First-principles data

Ga on Si's site near the interface of amorphous SiO2 on amorphous InGaZnO4, 0.1 Å into the amorphous SiO2 from interface 1, at a site bonded to 4 O | DFT-HSE06 (remark: one site in one model; this method missed its lab check) | isotropic part of the 17O hyperfine tensor at the atom with the largest spin, charge state 0 -26.1 MHz